Simulation summary

Br₆LuNaRb₂ in Fm3̄m, No. 225 / r²SCAN+rVV10 / n(Rb 4p) per atom summed over filled states 6.0 / centre of gravity of the occupied Rb 4p states with respect to the top of the valence band -9.47 eV / n(Lu 5d) per atom summed over filled states 1.9 / n(Lu 4f) per atom summed over filled states 14 / centre of gravity of the occupied Lu 4f states with respect to the top of the valence band -3.26 eV / n(Br 4p) per atom summed over filled states 5.6